Calculated properties

formula & space group & functional & hole mass (harmonic mean over directions) [m_e] & shear modulus (Hill average) [GPa] & Young's modulus (Hill average) [GPa] & elastic constant C11 [GPa] & elastic constant C12 [GPa] \\
\hline
CdPb$_{4}$Se$_{5}$ & I4/mmm, #139 & r²SCAN & 0.243 & 24.94 & 63.57 & 82.06 & 45.46 \\